Computed values

- CH3CH(CH3)OH* dissociation to CH3CH(CH3)O* + H* on CO/Ru(0001) with 9.8 CO species/nm², 1.02 nm² cell: rev-vdW-DF2 (remark: this method missed its lab check on clean surfaces' barriers; the barrier may be too high, as the path starts above the reactants' lowest state; any barrier to entering the layer is left out) saddle-point energy with respect to the gaseous reactant -0.03 eV
- elementary step (CH3)2NNH2* → N(CH3)2* + NH2* over Mo(110) in the presence of 1.7 preadsorbed C6H6 species per nm², 1.75 nm² cell: RPBE//rev-vdW-DF2 (remark: any barrier to entering the layer is left out) saddle-point energy with respect to the gaseous reactant 0.23 eV